Simulation summary

crystal	space group	functional	result
tetragonal ordered K₀.₅Li₀.₅F	I-42d	r2SCAN, of the electrons alone, at long wavelengths	refractive index 1.393; birefringence magnitude 0.005
tetragonal ordered K₀.₅Na₀.₅AgCl₂	P4/mmm	r2SCAN meta-GGA	theoretical density 3.68 g/cm^3; E_hull (compound itself excluded from the hull) 56 meV atom⁻¹; E_coh 2.96 eV/atom
tetragonal RbAuZn	P4/nmm	DFT (PBEsol)	room-temperature resistivity 20.8 μΩ cm
hexagonal LuPdIn	P-62m	r2SCAN, from the optical spectrum	plasma frequency of the Drude term 4.07 eV